CaMgAsI (space group Pmm2), (001)-plane biaxial strain: +0.5% / DFT-PBEsol / longest distance from I to its first shell of neighbours 3.135 Å / strain normal to the (001) plane -0.718 %
CsRbAg4I6 (space group Amm2), uniaxial strain ε = +2.4% along [010] / DFT-PBEsol / longest distance from I to its first shell of neighbours 2.923 Å / mean transverse strain -0.826 %